Calculated properties

PbCo2F8 [I-42m] by r2SCAN+U shifted to the HSE06 gap → real part of the refractive index at 589 nm with the electric field perpendicular to c 1.81, refractive index along the c axis at 589 nm 1.85
In2(C2O4)3·6H2O [P21/c] by r2SCAN+rVV10 shifted to the HSE06 gap → index of refraction for b-polarized light (589 nm) 1.53, 589 nm refractive index for polarization 38° off the c-axis 1.62, n(589 nm) at 31° from the a axis 1.73
huttonite (ThSiO4) by r2SCAN shifted to the HSE06 gap → index of refraction for b-polarized light (589 nm) 1.87, 589 nm refractive index for polarization 56° off the c-axis 1.87, n(589 nm) at 21° from the a axis 1.88; vs experiment: refractive index = 1.9 (huttonite (monazite type), single crystal, at 589 nm, mean index, natural mineral)
Cs2Mg3SiAs4 [C222] by r2SCAN+rVV10 shifted to the HSE06 gap → a-axis refractive index at 589 nm 3.08, index of refraction for b-polarized light (589 nm) 2.90, refractive index along the c axis at 589 nm 3.08
BaCaHgSb2 [Cmc21] by r2SCAN+rVV10 shifted to the HSE06 gap → a-axis refractive index at 589 nm 4.64, index of refraction for b-polarized light (589 nm) 4.60, refractive index along the c axis at 589 nm 4.70
Sr3Al2Bi4 [C2/c] by r2SCAN+rVV10 shifted to the HSE06 gap → 589 nm refractive index for polarization 19° off the c-axis 4.12, n(589 nm) at 18° from the a axis 4.58, index of refraction for b-polarized light (589 nm) 4.90
MgPtTeO6 [P42nm] by r2SCAN shifted to the HSE06 gap → real part of the refractive index at 589 nm with the electric field perpendicular to c 2.23, refractive index along the c axis at 589 nm 2.46
Cs2KNpF6 [R-3m] by r2SCAN shifted to the HSE06 gap → real part of the refractive index at 589 nm with the electric field perpendicular to c 1.53, refractive index along the c axis at 589 nm 1.50
Sr2CdIrO6 [P21/c] by r2SCAN shifted to the HSE06 gap → n(589 nm) at 36° from the a axis 2.74, 589 nm refractive index for polarization 15° off the c-axis 2.75, n(589 nm) at 26° from the b axis 2.96
C2H16B9N [P21] by r2SCAN+rVV10 shifted to the HSE06 gap → n(589 nm) at 26° from the a axis 1.72, index of refraction for b-polarized light (589 nm) 1.81, 589 nm refractive index for polarization 26° off the c-axis 2.01
LiMg2AtO6 [R3] by r2SCAN shifted to the HSE06 gap → real part of the refractive index at 589 nm with the electric field perpendicular to c 2.05, refractive index along the c axis at 589 nm 2.04
ZrGeTe3Se [Cmc21] by r2SCAN+rVV10 shifted to the HSE06 gap → a-axis refractive index at 589 nm 3.85, index of refraction for b-polarized light (589 nm) 3.74, refractive index along the c axis at 589 nm 4.74
Sr4GeTeI2 [P2/m] by r2SCAN+rVV10 shifted to the HSE06 gap → n(589 nm) at 17° from the a axis 2.66, index of refraction for b-polarized light (589 nm) 2.52, 589 nm refractive index for polarization 36° off the c-axis 2.81
gamma-SnF2 [P41212] by r2SCAN shifted to the HSE06 gap → real part of the refractive index at 589 nm with the electric field perpendicular to c 1.85, refractive index along the c axis at 589 nm 1.88
CaSiN2 [P21/c] by r2SCAN shifted to the HSE06 gap → 589 nm refractive index for polarization 5° off the c-axis 2.08, refractive index at 589 nm nearly normal to the bc plane 2.09, index of refraction for b-polarized light (589 nm) 2.10
Co3Ti3Te2O16 [Cm] by r2SCAN+U shifted to the HSE06 gap → 589 nm refractive index for polarization 21° off the c-axis 2.17, n(589 nm) at 22° from the a axis 2.46, n(589 nm, E nearly ⊥ ac) 2.59